Compound; Space group; Case; Functional; Result
PdPtSiGe; Pmc2₁, #26; superlattice with 1/1 periodicity; DFT-PBE; mean separation ⟨d⟩ between germanium and its 8 closest neighbors 2.673 angstrom
PtTiSiGe; P2₁, #4; superlattice with 2/2 periodicity; DFT-PBEsol; "mean separation ⟨d⟩ between germanium and its 8 closest neighbors 2.637 angstrom; mean separation ⟨d⟩ between silicon and its 8 closest neighbors 2.589 angstrom"